crystal & system & method & remark & IE_v [eV] & adiabatic IE [eV] & electron affinity (adiabatic) [eV] & vertical detachment energy of the anion [eV] \\
\hline
gaseous Se(SH)2 & name: bis(sulfanyl)selenium & ωB97M-V//ωB97X-D3(BJ) & not checked against measurements & 9.37 & 8.58 & 1.11 & 2.49 \\